First-principles data

Formula & Symmetry & System & Functional & Remark & Ionization energy [eV] \\
\hline
GaAlBi2 & I-42d, #122 & (110) face, 4.5 Å film & DFT-HSE06 & - & 4.8 \\
ZnCN2 & I-42d, #122 & (110) face, 6.2 Å film & r²SCAN+D3(BJ) & doubtful: the cells may differ in a second way, such as a distortion that only some of them made, so their differences needn't come from the stated change & 6.4 \\
HCdOF & - & (010)-cut slab, about 11 Å thick (on the ordered crystal's own axes) & DFT-HSE06 & - & 7.9 \\
LiTlZnSe2 & C2/m, #12 & (010) face, 6.2 Å film & HSE12+SOC & - & 5.6 \\
InSbSeTe2 & R-3m, #166 & free-standing 2D crystal, 2 layers & HSE06+D3 & - & 5.0 \\
W2SeTe3 & Cm & sheet, 1 layer & rVV10 & doubtful & 4.7 \\
Cd2HgTe3 & Imm2, #44 & (010) face, 20.7 Å film & r²SCAN+D3(BJ)-ATM & - & 5.2 \\
HfSn4SSe9 & - & free-standing 2D crystal & DFT-HSE06 & doubtful & 6.4 \\
ScIn3S6 & P2_1/m, #11 & (010) face, 5.7 Å film & DFT-HSE06 & - & 6.9 \\
Tl2HgSiSe4 & I-42m & (100) surface, 11.9 Å film & DFT-HSE06 & - & 5.8 \\
AlPSiS & P3m1, #156 & free-standing 2D crystal, 1 layer & r²SCAN+D3(BJ) & doubtful & 6.5 \\
InAl4P2As3 & Cm, #8 & (010) face, 6.0 Å film & DFT-r2SCAN & - & 5.6 \\
La2SnI2 & P-3m1, #164 & free-standing 2D crystal, 1 layer & rVV10 & - & 4.6 \\
MgLaCuP2 & P3m1, #156 & (11-20) face, 6.2 Å film & DFT-r2SCAN & - & 3.9 \\
MgYCuP2 & P3m1, #156 & (11-20) face, 4.0 Å film & DFT-r2SCAN & - & 4.2 \\
ScInMnSe3 & Cmcm, #63 & (110) face, 3.7 Å film & DFT-r2SCAN & not the ground state & 4.5 \\
Sc3AuO6 & P-1 & (100) surface, 9.6 Å film & DFT-r2SCAN & - & 5.9 \\
Ag2SiS3 & Cmc21 & (100) surface, 17.1 Å film & HLE17 & - & 7.2 \\
InGaNAs & R3m, #160 & (11-20) face, 7.4 Å film & DFT-HSE06 & - & 5.2 \\
LaYAsSb & R3m & (11-20) surface, 4.3 Å film & DFT-r2SCAN & - & 4.3 \\
PdGeS3 & - & free-standing 2D crystal & HSE03 & doubtful: this method may have relaxed the cell to another structure than the given one & 7.0 \\
Sc2O2ClBr & - & point defect Te(Br) in a sheet, 1 in 4 & HSEsol & doubtful & 6.9 \\
KAgSe & P4/nmm & (100) surface, 8.9 Å film & HSEsol & - & 4.0 \\
SbTeBr & P3m1, #156 & free-standing 2D crystal, 1 layer & N12 & doubtful & 6.1 \\